DFT results

At the r2SCAN ΔSCF on r2SCAN+rVV10 geometries level, an I atom (bonded to Ti, and to Hf of the surface; one of 3 alike) of intact adsorbed TiI4 on hydroxyl-covered monoclinic HfO$_2$(-111) with OH densities of 2.3 nm⁻² (terminal) and 2.3 nm⁻² (bridging) (coverage 0.76 × 10¹⁴ cm⁻²) (remark: its lab check passed, but had no case like this; a bond of the surface opens) shows an I 3d5/2 core-level binding energy (CLBE, from the surface's pre-adsorption vacuum level, aligned to one measured peak) of 624.55 eV.